Simulation summary

- PtPd2Al (Fmmm), +1% uniaxial strain along [100]: r²SCAN lattice constant a 7.640 Å, lattice constant b 7.679 Å, lattice constant c 8.007 Å, density 12.30 g/cm³, mean distance to the nearest neighbour 2.562 Å, shortest distance from Pd to its first shell of neighbours 2.516 Å
- C4H6Se (C2/c): r2SCAN+D3(BJ) (remark: doubtful: two programs disagree under rVV10) lattice constant a 20.31 Å
- CoNiAl2 (P21/m): PBEsol elastic Debye temperature 486.3 K
- tetragonal Cu1 Mo4 Ti5 (P4/mmm, #123): PBEsol formation energy -0.08 eV per atom
- cubic Pd2 Y1 (Fd-3m, #227): LDA volume 17.7 Å³ per atom
- rhombohedral Cl6 In2 Mn1 Pb1 (R-3, #148): PBEsol volume 27.9 Å³ per atom
- BeAg2PbS4 (I-42m): HSE06 (remark: doubtful: it includes the strain energy of another functional's geometry) formation energy -0.35 eV per atom
- trigonal Mo2 O8 Zr1 (P-3m1, #164), +2% axial strain in the [1-100] direction: HSE06+D3 mean transverse strain -1.266 %